Calculations on ordered Cd₀.₂₅Hg₀.₂₅Zn₀.₅Se [Pm] with HSE12s yield a theoretical E_g of 1.5 eV.
With DFT (LDA), we obtain for the (100) surface of MgLaPdSi2 [I-4m2] (8.3 Å film) a WF of 3.9 eV.
With HSEsol, we obtain for Nb incorporated on the Ta sublattice (Nb_Ta) in tantalum iron phosphide Ta₄FeP [P4/mcc] (1 in every 16 substituted) a mean density of states in a window of roughly ±0.4 eV centred on E_F of 0.535 states/eV per atom.
With PBEsol+D3(BJ), we obtain for a sheet of GaSeF [Pnnm] (1 layer) a CBM depth below vacuum of 4.5 eV.
With DFT (PBEsol), we obtain for Na incorporated on the Ti sublattice (Na_Ti) in LiNbO3-type magnesium titanium trioxide [R3c] (1 in every 8 substituted) a net spin magnetization integrated over the cell of 3 Bohr magnetons and a largest on-site spin moment of 0.536 Bohr magnetons.
With r2SCAN+rVV10, we obtain for Sb incorporated on the Mo sublattice (Sb_Mo) in titanium molybdenum tantalum sulfide TiMo₂TaS₈ [P6̄m2] (1 in every 6 substituted) a mean density of states in a window of roughly ±0.4 eV centred on E_F of 0.383 states/eV per atom.
With HSE12s, we obtain for the tantalum aluminum silicide Ta₄AlSi [I422] a mean density of states in a window of roughly ±0.2 eV centred on E_F of 0.480 states/eV per atom.
Calculations on Ta substituting for Ti in Ti2Rh [I4/mmm] (1 in 18) with hybrid DFT (HSE06) yield a substitution energy E_sub of 0.4 eV.
With hybrid DFT (HSE06), we obtain for intermetallic Sc₂PdAg(110) [Fm3̄m] (4.7 Å thick film) (remark: doubtful: it includes the strain energy of another functional's geometry) a surface energy γ of 1.2 J m-2.
Calculations on intermetallic Fe₂SnPb₃ [Fmm2] with DFT (PBEsol) yield a magnetic moment of 0.7 μ_B/atom.
With r2SCAN+SOC, we obtain for Sb substituting for Bi in Sr2Bi2O5 [P21/c] (1 in 8) (remark: doubtful: it includes the strain energy of another functional's geometry) a substitution energy E_sub of -0.9 eV.
With HSE06+D3, we obtain for a 2D slab of chlorothiodithiazyl chloride [P2₁] (layer count 1) (remark: doubtful) an IP of 6.8 eV.
Calculations on the ruthenium osmium telluride RuOsTe₄ [P2/m] with PET-OMAD-S (machine-learned potential) yield an E_form of -0.2 eV atom⁻¹.
Calculations on intermetallic TiPd₉Al₂ [P4/mmm] with DFT (PBEsol) yield a mean density of states in a window of roughly ±0.4 eV centred on E_F of 0.621 states/eV per atom.
Calculations on intermetallic TaTcIrAl(110) [F4̄3m] (10.9 Å thick film) with hybrid DFT (HSE06) yield a theoretical E_g of 0.0 eV.
With hybrid DFT (HSE06), we obtain for In incorporated on the Au sublattice (In_Au) in strontium platinum gold germanide Sr₂Pt₃AuGe₄ [P4̄m2] (1 in every 4 substituted) a mean density of states in a window of roughly ±0.4 eV centred on E_F of 0.343 states/eV per atom.
Calculations on Ca₃ZnTa₄N₄O₈ [P4̄2m] with DFT (PBEsol) yield an E_form of -2.2 eV atom⁻¹.
Calculations on a neutral Zr-on-In antisite in Zr2AgIn [I4/mmm] (32-atom cell, from the pure elements) with DFT (r2SCAN) yield a formation energy of 1.5 eV.
Calculations on the potassium scandium ruthenium oxide K₂ScRuO₆ [Fm3̄m] with HISS yield a mean density of states in a window of roughly ±0.4 eV centred on E_F of 0.335 states/eV per atom.
With hybrid DFT (HSE06), we obtain for intermetallic LaPdGa(101̄0) [P6̄2m] (6.2 Å thick film) (remark: doubtful) a mean density of states in a window of roughly ±0.2 eV centred on E_F of 0.590 states/eV per atom.
With OFR2, we obtain for intermetallic Lu₅ScRu₄Al₂ [I4/mmm] (remark: doubtful: it includes the strain energy of another functional's geometry) an E_form of -0.5 eV atom⁻¹.
Calculations on a (100) slab of tungsten chromium boride W₃CrB₄ [Imm2] (6.1 Å thick film) with DFT (PBEsol) yield a theoretical E_g of 0.0 eV.
Calculations on the platinum tantalum sulfide PtTa₂S₆ [C2/m] with HSE06+D3(BJ) yield a mean density of states in a window of roughly ±0.4 eV centred on E_F of 0.060 states/eV per atom.
Calculations on intermetallic YPdZn(101̄0) [P6̄2m] (18.7 Å thick film) with DFT (r2SCAN) yield a nearest-neighbor distance averaged over all atoms of 2.740 Å, a geometric slab thickness excluding atomic radii of 17.19 Å and a shortest interatomic distance of 2.635 Å.